Computed values

According to optB88-vdW//rev-vdW-DF2, the decomposition of SiH₂I₂* to SiHI₂* + H* over silicon-terminated tetragonal WSi₂(112) with preadsorbed iodine (5.6 atoms/nm²) (1.24 nm² of surface per periodic cell) (remark: the same calculation in rev-vdW-DF2 missed its lab check on clean surfaces' barriers; the surface itself rearranges; the layer rearranges into a higher form than its reference, and a lower one may exist; the layer has a lower arrangement that the search missed; the barrier may be too high, as the path starts above the reactants' lowest state; may include a further rebuilding of the surface; a lower path, on which other bonds change too, may exist) has an activation barrier for the back reaction starting from separately adsorbed products of 2.00 eV. At the HSE06 level, a substitutional Hf impurity (Hf_C) in cubic diamond (C) (charge -1, spin 1/2, about D2d symmetry, nucleus: C with 4 C at 1.54 to 1.57 Å, 2.96 Å from the atom with the most spin, mean of 8 alike) shows a principal ¹³C hyperfine coupling constant of smallest magnitude of 7.91 MHz, a middle principal component of the carbon-13 HFC tensor (ordered by magnitude) of 8.18 MHz, a ¹³C hyperfine tensor eigenvalue with the largest absolute value of 9.12 MHz and a part of the ¹³C hyperfine constant a_iso due to core-electron spin polarization of 0.38 MHz. At the r2SCAN level, an extra W atom in amorphous SiO2 of ordinary density, built by bond switching (charge 0, mean over cells) (remark: the glass is a bond-switching model) shows a Bader charge of W in the initial-state minimum before the hop of 1.30 e, a total magnetic moment in the initial state of migration of 1 μB, a d_NN(W) in the initial state of migration of 1.80 Å and a lattice strain energy of the amorphous network before the migration jump of 12.88 eV. At the rev-vdW-DF2 level, the decomposition of adsorbed PH₃ to adsorbed PH₂ and adsorbed H on the silicon-terminated (101̄1) face of hexagonal MoSi₂ (remark: not checked against measurements; the surface itself rearranges) shows a reaction energy with each species adsorbed separately of -0.91 eV.